DFT results

1. orthorhombic SiSeS (Ima2), positive charge carriers (holes): HSE06+SOC S (300 K, doping 1e+18 cm⁻³) 634 μV K⁻¹, S (300 K, doping 1e+19 cm⁻³) 437 μV K⁻¹, S (300 K, doping 1e+20 cm⁻³) 248 μV K⁻¹, S (300 K, doping 1e+21 cm⁻³) 86 μV K⁻¹
2. tetragonal NaMnP (P4/nmm): r2SCAN specific heat at constant volume at 298 K 0.634 kJ/(kg K)
3. triclinic SrMo<sub>2</sub>(PO<sub>4</sub>)<sub>3</sub> (P-1): r2SCAN+U (remark: has imaginary modes) phonon ω<sub>min</sub> (imaginary modes negative) -34 cm-1, max. phonon frequency 1239 cm-1, zone-center wavenumber ν<sub>LO</sub> of the highest longitudinal mode 1239 cm-1
4. orthorhombic YPdAs (Pnma), at 300 K: r2SCAN median free path ℓ of the phonons that carry heat 25 nm, median speed of heat-carrying phonons 2.3 km/s, τ<sub>median</sub> of heat-conducting phonons 9.4 ps
5. monoclinic IrAsP (P2<sub>1</sub>/c), positive charge carriers (holes): HSE06+SOC peak relaxation-time-normalized power factor at 300 K with S at least 100 μV K⁻¹ in absolute value 8.0 ×10¹⁰ W/(m K² s), peak relaxation-time-normalized power factor at 600 K with S at least 100 μV K⁻¹ in absolute value 37 ×10¹⁰ W/(m K² s)
6. Rb4Al2S5 (Pna21): r2SCAN and r2SCAN+rVV10 static relative permittivity 7.6
7. trigonal Y<sub>2</sub>CH<sub>2</sub> (P-3m1): HSE06+SOC 300 K intrinsic carrier concentration 7.8e+19 cm⁻³, 600 K intrinsic carrier concentration 9.7e+19 cm⁻³, 900 K intrinsic carrier concentration 1.2e+20 cm⁻³
8. ZnAu2O4 (I41/a), holes: r2SCAN+SOC S (600 K, doping 1e+18 cm⁻³) 761 μV K⁻¹, S (600 K, doping 1e+19 cm⁻³) 563 μV K⁻¹, S (600 K, doping 1e+20 cm⁻³) 364 μV K⁻¹, S (600 K, doping 1e+21 cm⁻³) 165 μV K⁻¹